Calculated properties

r²SCAN gives a (100) slab of Rb2AgNbSe4 (No. 70) (6.0 Å film) an ionization energy of 4.08 eV.
HSE06 gives a (110) slab of AgInHfS3 (No. 63) (10.5 Å film) an ionization energy of 5.61 eV.
LDA predicts that a (010) slab of K2Se5 (No. 12) (12.4 Å film) has an ionization energy of 4.59 eV.
HSE06 gives a (110) slab of BeZnTe2 (No. 122) (10.3 Å film) an ionization energy of 5.75 eV.
r²SCAN gives a (100) slab of Ba2CdBi2 (No. 36) (5.0 Å film) an ionization energy of 2.77 eV.
HSEsol predicts that a (110) slab of NiAlS2 (No. 122) (7.3 Å film) (remark: doubtful: this k-mesh is coarse for a metal) has an ionization energy of 6.60 eV.
LDA predicts that a sheet of Ca2MnBr6 (C2/m) (1 layer) has an ionization energy of 6.37 eV.
r2SCAN+D3(BJ) predicts that the (010) surface of GaO (Immm) (6.0 Å film) has an ionization energy of 5.54 eV.
WC predicts that a (100) slab of RbLi2F3 (No. 139) (5.8 Å film) has an ionization energy of 6.61 eV.
r2SCAN+D4 predicts that a (11-20) slab of InAlBP3 (No. 156) (5.6 Å film) has an ionization energy of 5.07 eV.
HISS gives the (0001) surface of hexagonal LaH3O3 (P63/m) (9.5 Å film) an ionization energy of 7.05 eV.
r2SCAN+rVV10 predicts that neutral V_{Zr} (next to 4 S and 2 Se) in a sheet of Zr3S2Se4 (27-atom cell) (remark: doubtful) has an ionization energy of 6.44 eV.
HSE06 gives a (11-20) slab of ordered In0.25Ga0.5Al0.25P (No. 156) (9.8 Å film) an ionization energy of 5.90 eV.
HSE12 predicts that a (11-20) slab of ordered In0.8Al0.2As0.6Sb0.4 (No. 160) (6.5 Å film) (remark: doubtful: this k-mesh is coarse for a metal) has an ionization energy of 5.35 eV.
PBEsol predicts that a (010) slab of Na2PtS2 (No. 71) (13.2 Å film) has an ionization energy of 4.64 eV.
r²SCAN predicts that a (110) slab of cubic CaZrF6 (12.0 Å film) has an ionization energy of 9.18 eV.